With scalar-relativistic r2SCAN, we obtain for a free pair of neutral boron and tantalum atoms (lowest electronic state found, spin-unrestricted) a ⟨S**2⟩ at r = 1.6 Å of 2.02 and a ⟨S**2⟩ at r = 1.8 Å of 6.02.
Calculations on TiBr2 adsorbed on TiN(100) exposing both N and Ti atoms with optB88-vdW//rev-vdW-DF2 (remark: the same calculation in rev-vdW-DF2 missed its lab check) yield an E_form (ref. Ti(s), HBr(g), H2(g)) of -4.08 eV.
Calculations on Mo-doped SnO2 (P42/mnm, 6.25% of Sn sites substituted, 1.7×10²¹ cm⁻³) (periodic array of neutral dopants, at the undoped r2SCAN lattice, no spin-orbit coupling) with HSE06 on r2SCAN geometries (remark: not checked against measurements) yield a calculated mean energy of the second-lowest majority-spin impurity band in the gap (above the valence band edge) of 2.12 eV, a calculated bottom of the second-lowest majority-spin impurity band in the gap (above the valence band edge) of 2.10 eV, a calculated top of the second-lowest majority-spin impurity band in the gap (above the valence band edge) of 2.18 eV, a filling of the second-lowest majority-spin impurity band in the gap of 100 %, a share on Mo of the second-lowest majority-spin impurity band in the gap of 70 % and a percentage of the second-lowest-energy majority-spin dopant-induced gap band residing on atoms next to molybdenum of 21 %.
Calculations on HCOOH adsorbed on the amorphous Al2O3 surface carrying 7.2 OH per square nanometre (coverage 0.90 per nm², intact) with r2SCAN+rVV10 (remark: not checked against measurements; one small patch, and a learned potential made the glass; the surface is metastable, as it has a lower form; at best metastable, as a reacted form is lower in r2SCAN+rVV10) yield an adsorbate binding energy E_b (more negative = stronger binding) of -1.29 eV.